Simulation summary

C4GeSi3 in P3m1, under biaxial strain of +0.75% in the (0001) plane
functional: PBEsol
static dielectric constant κ: 10.8

BaPtSn in P-6m2
functional: PBE
remark: doubtful
average Fermi velocity: 4.029 10⁵ m/s